S on O's site in monoclinic HfO2 [P21/c] (threefold O site, neutral, S relaxed off the site) was studied in DFT (PBEsol), where its minimum sulfur–oxygen separation within the combined coordination environment of S and its starting site equals 2.68 Å, its stretching constant k(S–O) for the nearest O among atoms neighboring S or its starting site equals 4.0 eV/Å², its sulfur–oxygen separation (2nd closest O atom neighbouring S or its initial position) equals 2.84 Å and its S–O stretching force constant for the 2nd nearest O atom among the neighbors of S and of its initial site equals 2.8 eV/Å².